Simulation summary

transition-state theory on optB88-vdW//r2SCAN+rVV10 gives the reaction O-H* + Ru(acac)3 → O-Ru(acac)2* + Hacac (Ru(acac)3 = tris(acetylacetonato)ruthenium) at a full inhibitor layer of bis(dimethylamino)dimethylsilane (bound by SiMe2(NMe2)2 + H* → SiC4H12N* + C2H7N; 2.1 per nm²) on amorphous SiO2 with 4.1 OH per 100 Å² of surface (surface cell area 1.45 nm², p = 10 Pa) (remark: not checked against measurements; crowded by its periodic images; one patch of a glass that a learned potential made; the slab has a lower form; with estimated vibrations) an activation energy for reaction out of the adsorbed state from the Arrhenius equation at 250 °C of 3.08 eV and a log10 of the rate constant from the adsorbed state in s⁻¹ at 250 °C of -19.2.

transition-state theory on r2SCAN+rVV10 predicts that the reaction O-H* + Mo(NMe2)4 → O-Mo(NMe2)3* + HNMe2 (Mo(NMe2)4 = tetrakis(dimethylamido)molybdenum) on β-Si3N4(0001) with surface group densities of 6.0 nm⁻² (OH) and 6.0 nm⁻² (NH) (surface cell area 1.50 nm², p = 10 Pa) (remark: this method missed its lab check on sticking probabilities; from a constrained structure, not a true saddle; the slab has a lower form; with estimated vibrations) has an activation energy for reaction out of the adsorbed state from the Arrhenius equation at 250 °C of 0.50 eV, a log₁₀ of the Arrhenius prefactor for the surface reaction starting from the adsorbed state, in s⁻¹, at 250 °C of 9.9, a log10 of the rate constant from the adsorbed state in s⁻¹ at 250 °C of 5.0 and a log10 of the reactive sticking coefficient at 250 °C of -4.8.